Computed values

r²SCAN predicts that IrNi3Cu4 (Cmm2) has a B0 of 201 GPa. SevenNet-l3i5 (machine-learned potential) predicts that Y2PbC (P63/mmc) has a B0 of 78 GPa. GFN1-xTB (tight binding) predicts that Ti3C2N (Immm) has a B0 of 260 GPa. HSE06 gives Nb4Au3 (P6/mmm) a B0 of 191 GPa. PET-MAD-S 1.6 (machine-learned potential) predicts that NaZnP (P-6m2) has a B0 of 43 GPa. MACE-MPA-0 (machine-learned potential) predicts that IrMn7 (Fm-3m) has a B0 of 144 GPa. SevenNet-l3i5 (machine-learned potential) gives Y2NOCl (P3m1) a B0 of 79 GPa. MACE-MPA-0 (machine-learned potential) gives NiPtGe4 (P21212) a B0 of 111 GPa.